formula	space group	theory	real part of the refractive index	linear birefringence	experimental value
Tl$_2$ZnF$_4$	No. 139	r²SCAN, of the electrons alone, at long wavelengths	1.843	0.011	-
ordered Na$_{0.5}$Li$_{0.5}$TaO$_2$	No. 160	r²SCAN, of the electrons alone, at long wavelengths	2.660	1.126	-
rock-salt NaF	Fm-3m	r²SCAN, of the electrons alone, at long wavelengths	1.347	0.000	refractive index 1.319 (at 1480 nm)
Cs$_2$UZrO$_6$	No. 225	LDA, of the electrons alone, at long wavelengths	2.393	0.000	-
Sr$_4$Ga$_3$Al$_3$O$_{12}$Te	No. 218	r²SCAN, of the electrons alone, at long wavelengths	1.728	0.000	-
Ac2Zr3O9	P-3c1	r²SCAN, of the electrons alone, at long wavelengths	2.092	0.051	-
TaSbO$_4$	No. 33	r²SCAN, of the electrons alone, at long wavelengths	2.308	0.092	refractive index 2.39 (stibiotantalite, single crystal, at 589 nm, least principal value), size of the birefringence 0.08 (stibiotantalite, single crystal, at 589 nm)
Na$_3$PO$_4$	No. 62	r²SCAN, of the electrons alone, at long wavelengths	1.516	0.006	Na3PO4 (P-421c): refractive index 1.508 (at 589 nm, greatest principal value)
Cs$_2$Ni$_3$Se$_4$	No. 69	r²SCAN, of the electrons alone, at long wavelengths	2.604	0.709	-
Ta2O4ICl	Amm2	r²SCAN, of the electrons alone	2.297	0.386	-
Na$_{11}$Te$_4$F$_3$	No. 119	r²SCAN, of the electrons alone, at long wavelengths	1.962	0.004	-
MgUB$_2$O$_7$	No. 57	r²SCAN, of the electrons alone, at long wavelengths	1.739	0.148	-